First-principles data

As-site Bi in chalcopyrite zinc silicon arsenide (1/16 substitution) was studied in TPSS (remark: doubtful: it includes the strain energy of another functional's geometry), where its substitution energy equals 1.34 eV.

A neutral Y-on-Zn antisite in YRhZn [P31m] (27-atom cell, from the pure elements) was studied in r2SCAN+SOC (remark: doubtful: it includes the strain energy of another functional's geometry), where its formation energy equals 0.47 eV.